Relaxed structures from a DFT study of In on Ge's site at the Lomer edge dislocation in Ge (Fd-3m)

They can include metastable forms and reference structures, such as a clean host or a free molecule. Learned potentials proposed many of the starting structures, and made any amorphous part.

The defect in the dipole's cell (Ge559In), relaxed in r2SCAN:
560
Lattice="19.962 -20.1924 -2.0262 19.9653 20.1924 1.9898 0 0 16.0607" pbc="T T T"
Ge 20.046 -18.037 -0.019
Ge 22.149 -16.594 -0.021
Ge 18.173 -16.543 -0.016
Ge 20.489 -12.27 -0.02
Ge 24.492 -12.283 -0.017
Ge 16.588 -12.209 -0.015
Ge 12.658 -12.083 -0.013
Ge 26.555 -10.864 -0.017
Ge 10.645 -10.762 -0.01
Ge 14.663 -10.763 -0.015
Ge 18.56 -10.791 -0.016
Ge 22.497 -10.821 -0.023
Ge 8.645 -6.773 -0.008
Ge 12.64 -6.772 -0.012
Ge 16.518 -6.608 -0.015
Ge 20.395 -6.488 -0.022
Ge 24.431 -6.449 -0.027
Ge 28.566 -6.302 -0.042
Ge 32.654 -6.302 -0.046
Ge 10.643 -5.476 -0.009
Ge 6.78 -5.267 -0.008
Ge 14.507 -5.266 -0.012
Ge 18.356 -5.055 -0.018
Ge 22.338 -5.031 -0.023
Ge 26.405 -4.954 -0.03
Ge 34.814 -4.955 -0.037
Ge 30.61 -4.737 -0.025
Ge 9.396 -1.312 -0.009
Ge 11.889 -1.313 -0.008
Ge 5.636 -0.823 -0.004
Ge 15.648 -0.821 -0.016
Ge 1.605 -0.746 -0.002
Ge 19.683 -0.746 -0.019
Ge 23.727 -0.692 -0.024
Ge 37.492 -0.692 -0.039
Ge 27.807 -0.533 -0.016
Ge 33.415 -0.532 -0.023
Ge 19.68 -19.445 1.988
Ge 22.33 -15.163 1.99
Ge 18.36 -15.125 1.989
Ge 20.395 -13.695 1.988
Ge 24.417 -13.746 1.988
Ge 16.518 -13.579 1.993
Ge 10.643 -9.426 1.997
Ge 14.662 -9.423 1.993
Ge 18.562 -9.396 1.991
Ge 22.502 -9.367 1.985
Ge 26.573 -9.344 1.98
Ge 30.608 -9.332 1.975
Ge 8.63 -8.104 2
Ge 12.658 -8.103 1.996
Ge 16.59 -7.978 1.993
Ge 20.491 -7.916 1.987
Ge 24.503 -7.918 1.982
Ge 28.584 -7.82 1.972
Ge 10.643 -4.175 1.998
Ge 6.868 -3.906 2
Ge 14.418 -3.905 1.996
Ge 18.169 -3.638 1.988
Ge 22.156 -3.597 1.985
Ge 26.273 -3.493 1.98
Ge 34.947 -3.494 1.973
Ge 30.612 -3.245 1.993
Ge 8.87 -2.601 1.998
Ge 12.416 -2.602 1.999
Ge 5.19 -2.22 2.003
Ge 16.096 -2.218 1.993
Ge 20.05 -2.154 1.99
Ge 24.075 -2.109 1.985
Ge 37.144 -2.108 1.97
Ge 28.241 -1.962 1.981
Ge 32.98 -1.962 1.974
Ge 8.273 1.971 2.002
Ge 13.013 1.971 1.995
Ge 4.104 2.111 2.006
Ge 17.183 2.111 1.991
Ge 21.207 2.154 1.987
Ge 25.151 2.229 1.99
Ge 36.07 2.232 1.978
Ge 28.84 2.608 1.978
Ge 32.382 2.608 1.979
Ge 10.642 3.24 1.998
Ge 6.3 3.495 2.002
Ge 14.985 3.494 1.996
Ge 19.103 3.597 1.992
Ge 23.083 3.647 1.992
Ge 26.837 3.91 1.983
Ge 34.385 3.91 1.978
Ge 30.611 4.184 1.981
Ge 8.62 7.827 2
Ge 12.67 7.827 1.997
Ge 16.762 7.908 2
Ge 20.765 7.92 1.989
Ge 24.665 7.982 1.985
Ge 28.595 8.108 1.981
Ge 10.644 9.34 1.991
Ge 14.696 9.327 2.003
Ge 18.756 9.369 1.992
Ge 22.694 9.399 1.986
Ge 26.591 9.428 1.984
Ge 24.734 13.583 1.984
Ge 16.826 13.741 1.99
Ge 20.858 13.702 1.989
Ge 22.897 15.135 1.987
Ge 18.916 15.16 1.988
Ge 20.044 -18.039 3.997
Ge 22.146 -16.598 3.994
Ge 18.173 -16.543 3.993
Ge 20.491 -12.27 3.997
Ge 24.5 -12.273 3.992
Ge 16.589 -12.208 4
Ge 12.658 -12.082 4.003
Ge 10.645 -10.761 4.006
Ge 14.664 -10.762 4.001
Ge 18.561 -10.791 3.999
Ge 22.499 -10.819 3.993
Ge 26.568 -10.846 3.99
Ge 8.645 -6.773 4.008
Ge 12.64 -6.772 4.003
Ge 16.519 -6.608 4
Ge 20.396 -6.489 3.994
Ge 24.431 -6.451 3.991
Ge 28.562 -6.308 3.987
Ge 32.658 -6.309 3.983
Ge 10.643 -5.476 4.006
Ge 6.779 -5.267 4.008
Ge 14.508 -5.266 4.004
Ge 18.357 -5.055 3.997
Ge 22.338 -5.032 3.994
Ge 26.403 -4.954 3.99
Ge 34.814 -4.954 3.982
Ge 30.609 -4.77 3.988
Ge 9.396 -1.313 4.005
Ge 11.889 -1.313 4.006
Ge 5.635 -0.824 4.011
Ge 15.649 -0.822 3.999
Ge 1.603 -0.747 4.013
Ge 19.684 -0.746 3.997
Ge 23.729 -0.693 3.993
Ge 37.491 -0.692 3.979
Ge 27.83 -0.552 3.99
Ge 33.392 -0.551 3.982
Ge 7.863 0.554 4.009
Ge 13.422 0.554 4.002
Ge 3.758 0.692 4.013
Ge 17.528 0.693 3.999
Ge 21.574 0.746 3.996
Ge 25.604 0.828 3.993
Ge 35.619 0.83 3.98
Ge 29.364 1.317 3.985
Ge 31.858 1.317 3.986
Ge 10.644 4.775 4.007
Ge 6.434 4.957 4.01
Ge 14.854 4.957 4.003
Ge 18.922 5.029 4.001
Ge 22.894 5.064 3.995
Ge 26.747 5.271 3.989
Ge 34.473 5.272 3.985
Ge 30.611 5.486 3.986
Ge 8.592 6.308 4.007
Ge 12.694 6.308 4.004
Ge 16.833 6.445 4.006
Ge 20.858 6.495 3.998
Ge 24.737 6.612 3.993
Ge 28.613 6.78 3.99
Ge 32.609 6.781 3.985
Ge 14.682 10.848 3.999
Ge 18.753 10.823 3.999
Ge 22.691 10.795 3.994
Ge 26.59 10.768 3.992
Ge 24.664 12.213 3.992
Ge 16.751 12.274 3.999
Ge 20.762 12.274 3.996
Ge 12.669 12.373 3.993
Ge 19.098 16.594 3.997
Ge 23.082 16.552 3.996
Ge 21.203 18.038 3.995
Ge 19.68 -19.446 6.005
Ge 22.329 -15.163 6
Ge 18.355 -15.131 6.005
Ge 20.392 -13.699 6.002
Ge 24.417 -13.745 5.995
Ge 16.518 -13.58 6.007
Ge 10.643 -9.426 6.013
Ge 14.662 -9.423 6.008
Ge 18.562 -9.397 6.007
Ge 22.502 -9.367 6.001
Ge 26.572 -9.344 6
Ge 30.608 -9.333 5.997
Ge 8.63 -8.104 6.016
Ge 12.658 -8.103 6.011
Ge 16.59 -7.978 6.009
Ge 20.491 -7.916 6.004
Ge 24.503 -7.917 6.001
Ge 28.583 -7.82 6.003
Ge 10.643 -4.175 6.013
Ge 6.868 -3.906 6.015
Ge 14.418 -3.905 6.011
Ge 18.169 -3.638 6.004
Ge 22.156 -3.597 6.001
Ge 26.273 -3.493 5.999
Ge 34.948 -3.493 5.993
Ge 30.612 -3.245 5.984
Ge 8.87 -2.601 6.013
Ge 12.416 -2.602 6.014
Ge 5.19 -2.221 6.019
Ge 16.096 -2.218 6.008
Ge 20.05 -2.154 6.005
Ge 24.074 -2.109 6.003
Ge 37.144 -2.108 5.987
Ge 28.241 -1.962 5.999
Ge 32.98 -1.962 5.992
Ge 8.273 1.969 6.016
Ge 13.013 1.97 6.01
Ge 4.104 2.11 6.02
Ge 17.183 2.11 6.006
Ge 21.209 2.152 6.003
Ge 25.151 2.229 5.995
Ge 36.07 2.232 5.982
Ge 28.841 2.607 5.993
Ge 32.381 2.607 5.994
Ge 10.642 3.238 6.013
Ge 6.301 3.494 6.016
Ge 14.985 3.493 6.01
Ge 19.106 3.593 6.007
Ge 23.083 3.646 6.001
Ge 26.837 3.909 5.996
Ge 34.384 3.91 5.991
Ge 30.611 4.183 5.992
Ge 8.62 7.828 6.015
Ge 12.669 7.829 6.011
Ge 16.752 7.919 6.009
Ge 20.763 7.921 6.005
Ge 24.664 7.983 6
Ge 28.595 8.109 5.997
Ge 10.644 9.34 6.012
Ge 14.682 9.347 6.01
Ge 18.753 9.371 6.008
Ge 22.692 9.4 6.001
Ge 26.591 9.428 6
Ge 24.733 13.583 6
Ge 16.825 13.74 6.008
Ge 20.857 13.701 6.005
Ge 22.896 15.134 6.002
Ge 18.916 15.16 6.005
Ge 20.044 -18.037 8.012
Ge 22.148 -16.594 8.008
Ge 18.168 -16.548 8.012
Ge 20.488 -12.272 8.01
Ge 24.493 -12.282 8.001
Ge 16.587 -12.21 8.015
Ge 12.658 -12.085 8.017
Ge 26.556 -10.862 7.999
Ge 10.645 -10.763 8.02
Ge 14.663 -10.764 8.016
Ge 18.559 -10.792 8.014
Ge 22.496 -10.822 8.007
Ge 8.645 -6.773 8.023
Ge 12.64 -6.772 8.018
Ge 16.518 -6.608 8.016
Ge 20.395 -6.488 8.01
Ge 24.431 -6.449 8.008
Ge 28.566 -6.301 8.015
Ge 32.654 -6.302 8.012
Ge 10.643 -5.476 8.021
Ge 6.78 -5.267 8.023
Ge 14.507 -5.266 8.019
Ge 18.356 -5.055 8.013
Ge 22.338 -5.031 8.011
Ge 26.404 -4.953 8.01
Ge 34.814 -4.954 8.003
Ge 30.61 -4.737 8.003
Ge 9.396 -1.313 8.02
Ge 11.889 -1.313 8.021
Ge 5.636 -0.823 8.026
Ge 15.648 -0.822 8.014
Ge 1.605 -0.746 8.028
Ge 19.683 -0.746 8.012
Ge 23.727 -0.692 8.011
Ge 37.492 -0.692 7.996
Ge 27.805 -0.532 7.995
Ge 33.418 -0.531 7.987
Ge 7.863 0.554 8.024
Ge 13.422 0.555 8.018
Ge 3.759 0.693 8.027
Ge 17.527 0.693 8.014
Ge 21.573 0.745 8.012
Ge 25.595 0.837 7.998
Ge 35.628 0.84 7.986
Ge 29.364 1.315 7.998
Ge 31.859 1.315 8
Ge 10.644 4.775 8.02
Ge 6.434 4.957 8.023
Ge 14.854 4.957 8.017
Ge 18.923 5.028 8.011
Ge 22.898 5.058 8.01
Ge 26.747 5.269 8.003
Ge 34.473 5.27 7.999
Ge 30.611 5.482 8.001
Ge 8.591 6.308 8.022
Ge 12.694 6.308 8.018
Ge 16.833 6.445 8.012
Ge 20.861 6.491 8.013
Ge 24.737 6.611 8.007
Ge 28.614 6.777 8.004
Ge 32.608 6.778 7.999
Ge 14.682 10.848 8.02
Ge 18.752 10.823 8.015
Ge 22.692 10.794 8.009
Ge 26.59 10.768 8.007
Ge 24.664 12.213 8.008
Ge 16.751 12.274 8.017
Ge 20.762 12.274 8.012
Ge 12.67 12.373 8.025
Ge 19.098 16.594 8.014
Ge 23.082 16.552 8.011
Ge 21.203 18.038 8.01
Ge 30.613 -3.14 9.947
Ge 19.677 -19.445 10.019
Ge 22.331 -15.161 10.017
Ge 18.356 -15.131 10.02
Ge 20.392 -13.698 10.018
Ge 24.419 -13.742 10.013
Ge 16.517 -13.58 10.023
Ge 10.643 -9.427 10.027
Ge 14.661 -9.424 10.023
Ge 18.559 -9.397 10.021
Ge 22.498 -9.368 10.014
Ge 26.56 -9.364 9.998
Ge 30.608 -9.328 10.014
Ge 8.631 -8.104 10.031
Ge 12.657 -8.103 10.026
Ge 16.587 -7.979 10.023
Ge 20.486 -7.917 10.019
Ge 24.497 -7.921 10.015
Ge 28.552 -7.846 10.015
Ge 10.643 -4.175 10.028
Ge 6.868 -3.905 10.031
Ge 14.417 -3.905 10.026
Ge 18.168 -3.637 10.019
Ge 22.156 -3.595 10.017
Ge 26.286 -3.493 10.02
Ge 34.936 -3.493 10.013
Ge 8.87 -2.601 10.028
Ge 12.416 -2.601 10.029
Ge 5.19 -2.22 10.034
Ge 16.095 -2.218 10.023
Ge 20.05 -2.153 10.02
Ge 24.082 -2.113 10.018
Ge 37.137 -2.112 10.003
Ge 28.25 -1.942 9.981
Ge 32.972 -1.941 9.973
Ge 8.273 1.97 10.031
Ge 13.014 1.971 10.025
Ge 4.103 2.111 10.035
Ge 17.184 2.111 10.021
Ge 21.208 2.153 10.018
Ge 25.158 2.221 10.015
Ge 36.063 2.224 10.004
Ge 28.84 2.605 10.007
Ge 32.381 2.604 10.009
Ge 10.642 3.24 10.028
Ge 6.3 3.494 10.031
Ge 14.986 3.494 10.025
Ge 19.104 3.597 10.022
Ge 23.088 3.641 10.02
Ge 26.838 3.907 10.011
Ge 34.384 3.908 10.006
Ge 30.611 4.181 10.008
Ge 8.62 7.827 10.028
Ge 12.67 7.827 10.026
Ge 16.761 7.909 10.018
Ge 20.766 7.919 10.019
Ge 24.666 7.981 10.014
Ge 28.596 8.106 10.011
Ge 10.644 9.34 10.034
Ge 14.696 9.328 10.017
Ge 18.756 9.368 10.022
Ge 22.694 9.399 10.016
Ge 26.592 9.427 10.015
Ge 24.734 13.583 10.015
Ge 16.826 13.741 10.026
Ge 20.858 13.702 10.02
Ge 22.897 15.135 10.018
Ge 18.916 15.16 10.022
Ge 20.044 -18.037 12.027
Ge 22.148 -16.594 12.024
Ge 18.168 -16.548 12.026
Ge 20.489 -12.271 12.026
Ge 24.498 -12.276 12.022
Ge 16.588 -12.209 12.03
Ge 12.658 -12.084 12.032
Ge 26.563 -10.852 12.021
Ge 10.645 -10.763 12.036
Ge 14.663 -10.763 12.031
Ge 18.56 -10.792 12.029
Ge 22.498 -10.82 12.023
Ge 8.648 -6.774 12.038
Ge 12.638 -6.773 12.033
Ge 16.51 -6.608 12.03
Ge 20.378 -6.489 12.025
Ge 24.394 -6.447 12.021
Ge 28.48 -6.364 12.019
Ge 32.74 -6.365 12.014
Ge 10.643 -5.476 12.036
Ge 6.785 -5.267 12.038
Ge 14.503 -5.266 12.034
Ge 18.345 -5.055 12.028
Ge 22.314 -5.033 12.025
Ge 26.371 -4.981 12.02
Ge 34.846 -4.982 12.012
In 30.609 -4.772 12.022
Ge 9.396 -1.312 12.036
Ge 11.889 -1.313 12.037
Ge 5.634 -0.823 12.042
Ge 15.649 -0.821 12.03
Ge 1.602 -0.746 12.044
Ge 19.686 -0.746 12.027
Ge 23.733 -0.694 12.024
Ge 37.487 -0.692 12.009
Ge 27.839 -0.557 12.019
Ge 33.384 -0.556 12.012
Ge 7.862 0.554 12.039
Ge 13.422 0.555 12.033
Ge 3.757 0.693 12.043
Ge 17.529 0.693 12.029
Ge 21.577 0.745 12.026
Ge 25.614 0.823 12.023
Ge 35.61 0.825 12.011
Ge 29.365 1.317 12.016
Ge 31.858 1.317 12.017
Ge 10.644 4.776 12.036
Ge 6.434 4.957 12.039
Ge 14.855 4.956 12.032
Ge 18.921 5.03 12.029
Ge 22.898 5.058 12.025
Ge 26.748 5.267 12.019
Ge 34.472 5.269 12.015
Ge 30.611 5.481 12.016
Ge 8.591 6.308 12.037
Ge 12.696 6.308 12.034
Ge 16.831 6.449 12.031
Ge 20.861 6.492 12.028
Ge 24.737 6.61 12.022
Ge 28.614 6.776 12.02
Ge 32.608 6.777 12.015
Ge 14.697 10.826 12.017
Ge 18.757 10.822 12.029
Ge 22.694 10.793 12.023
Ge 26.591 10.767 12.022
Ge 24.666 12.212 12.023
Ge 12.703 12.343 12.037
Ge 16.756 12.271 12.033
Ge 20.767 12.273 12.027
Ge 19.098 16.597 12.029
Ge 23.082 16.553 12.026
Ge 21.203 18.038 12.025
Ge 19.681 -19.445 14.034
Ge 22.331 -15.161 14.032
Ge 18.356 -15.131 14.035
Ge 20.393 -13.698 14.033
Ge 24.419 -13.742 14.03
Ge 16.518 -13.579 14.038
Ge 10.643 -9.426 14.043
Ge 14.661 -9.423 14.038
Ge 18.559 -9.397 14.037
Ge 22.498 -9.367 14.031
Ge 26.558 -9.366 14.044
Ge 30.609 -9.327 14.019
Ge 8.63 -8.104 14.046
Ge 12.657 -8.103 14.041
Ge 16.588 -7.979 14.038
Ge 20.486 -7.917 14.033
Ge 24.498 -7.92 14.028
Ge 28.549 -7.849 14.02
Ge 10.643 -4.175 14.044
Ge 6.869 -3.905 14.046
Ge 14.417 -3.905 14.041
Ge 18.168 -3.637 14.034
Ge 22.156 -3.595 14.03
Ge 26.285 -3.494 14.021
Ge 34.936 -3.496 14.013
Ge 8.87 -2.6 14.043
Ge 12.416 -2.601 14.045
Ge 5.19 -2.22 14.049
Ge 16.095 -2.218 14.038
Ge 20.05 -2.153 14.036
Ge 24.082 -2.113 14.031
Ge 37.136 -2.112 14.015
Ge 32.973 -1.941 14.05
Ge 8.273 1.971 14.047
Ge 13.014 1.971 14.04
Ge 17.184 2.111 14.036
Ge 21.209 2.153 14.032
Ge 25.158 2.221 14.03
Ge 36.063 2.224 14.018
Ge 28.84 2.606 14.024
Ge 32.382 2.605 14.026
Ge 10.642 3.24 14.043
Ge 6.3 3.495 14.047
Ge 14.986 3.494 14.04
Ge 19.104 3.597 14.037
Ge 23.088 3.641 14.034
Ge 26.838 3.908 14.028
Ge 34.384 3.909 14.023
Ge 30.611 4.181 14.025
Ge 8.619 7.827 14.045
Ge 12.672 7.827 14.041
Ge 16.755 7.915 14.039
Ge 20.764 7.919 14.034
Ge 24.665 7.981 14.029
Ge 28.596 8.107 14.027
Ge 10.645 9.336 14.043
Ge 14.688 9.34 14.041
Ge 18.755 9.369 14.037
Ge 22.693 9.399 14.031
Ge 26.592 9.427 14.03
Ge 24.742 13.583 14.03
Ge 16.862 13.745 14.039
Ge 20.876 13.701 14.035
Ge 22.908 15.135 14.033
Ge 18.941 15.159 14.035
Ge 30.613 -3.141 14.092
Ge 28.249 -1.942 14.057
Ge 4.104 2.111 14.051
Ge 13.422 0.555 16.048
Ge 17.528 0.693 16.045
Ge 21.573 0.746 16.041
Ge 25.596 0.837 16.049
Ge 35.628 0.839 16.035
Ge 29.363 1.317 16.034
Ge 31.859 1.317 16.034
Ge 14.855 4.957 16.048
Ge 18.921 5.03 16.044
Ge 22.898 5.058 16.04
Ge 26.747 5.27 16.034
Ge 34.473 5.271 16.03
Ge 30.611 5.482 16.032
Ge 12.696 6.308 16.049
Ge 16.831 6.449 16.047
Ge 20.861 6.492 16.043
Ge 24.737 6.611 16.038
Ge 28.613 6.777 16.035
Ge 32.609 6.778 16.03
Ge 18.756 10.822 16.046
Ge 22.694 10.794 16.039
Ge 26.591 10.767 16.037
Ge 24.666 12.212 16.038
Ge 12.705 12.343 16.042
Ge 16.755 12.271 16.044
Ge 20.766 12.273 16.041
Ge 19.098 16.597 16.043
Ge 23.082 16.553 16.041
Ge 21.203 18.039 16.041
Ge 7.863 0.555 16.055
Ge 3.759 0.693 16.058
Ge 10.644 4.776 16.051
Ge 6.434 4.957 16.055
Ge 8.591 6.308 16.052
Ge 14.697 10.825 16.065
